Calculated properties

Mn2Cu3LiF12 in No. 65; PBE+U; unit-cell edge length a 6.664 angstrom; b lattice parameter 6.742 angstrom; c-axis length 9.595 angstrom
Cr2Co21B6 in Fm-3m; PBE; unit-cell edge length a 10.37 angstrom [expt.: a = 10.471 Å (Cr23C6 type (tau))]
InAlAsSb in P-4m2; r2SCAN; unit-cell edge length a 4.331 angstrom; c-axis length 12.28 angstrom; mass density 4.882 g/cm³; mean distance to the closest neighbouring atom 2.609 angstrom
Al4CuNi3 in No. 166, (0001)-plane biaxial strain: +1%; PBEsol; unit-cell edge length a 4.117 angstrom; c-axis length 19.89 angstrom; mass density 5.928 g/cm³; mean distance to the closest neighbouring atom 2.464 angstrom; min. Cu–1NN distance 2.525 angstrom; maximum distance from Cu to its first-shell neighbors 2.530 angstrom
ZnCdTe2 in No. 160; PBE; unit-cell edge length a 4.519 angstrom; c-axis length 22.27 angstrom; mass density 5.478 g/cm³; mean distance to the closest neighbouring atom 2.726 angstrom; min. Te–1NN distance 2.674 angstrom; maximum distance from Te to its first-shell neighbors 2.853 angstrom
Ti2ZrHfN4 in No. 47; PBE; unit-cell edge length a 3.136 angstrom; b lattice parameter 4.428 angstrom; c-axis length 6.278 angstrom; mass density 8.029 g/cm³; mean distance to the closest neighbouring atom 2.199 angstrom; min. N–1NN distance 2.194 angstrom
PbSiCSn in No. 25, uniaxial strain ∥ [010]: +1%; rev-vdW-DF2; unit-cell edge length a 3.131 angstrom; b lattice parameter 3.446 angstrom; c-axis length 8.464 angstrom; mass density 6.655 g/cm³; mean distance to the closest neighbouring atom 2.218 angstrom; min. Si–1NN distance 1.836 angstrom
Hf3CoNiSi3 in Amm2; PBE; unit-cell edge length a 12.84 angstrom; b lattice parameter 3.829 angstrom; c-axis length 9.928 angstrom; mass density 10.03 g/cm³; mean distance to the closest neighbouring atom 2.454 angstrom; min. Hf–1NN distance 2.674 angstrom